Calculated properties

ZrAl3 (101) [I4/mmm]/RbTbS2 (10-14) [R-3m] interface by r²SCAN+rVV10 with HSE06 band edges (remark: this method failed a lab check: a barrier's change between two metals on one substrate; 4f levels left out) => electron barrier height 0.706 eV, hole barrier height 2.42 eV
film of SnF3 (100) [Fm-3m] on InAs (100) [F-43m] by r²SCAN+rVV10 => interfacial work of separation 0.406 J/m2, shortest nearest-neighbor distance across the interface 2.36 Å, interface dipole Δ 0.114 eV
Zr3SiO8 (I-42m) by HSE06 hybrid DFT => calculated direct band gap 5.86 eV
film of ZnSe (100) [F-43m] on BaTiO3 (100) [Amm2], fit 2 by r²SCAN+rVV10 => interfacial work of separation 1.13 J/m2, shortest nearest-neighbor distance across the interface 1.92 Å, interface dipole Δ 0.161 eV